First-principles data

Crystal  Symmetry  Theory  Closest Ge–Cl contact distance [angstrom]  Closest Cr–Cl contact distance [angstrom]  Closest Tl–Cl contact distance [angstrom]
Cl8CrGe2Tl  P-3, no. 147  r2SCAN+U+rVV10  2.25  2.35  3.29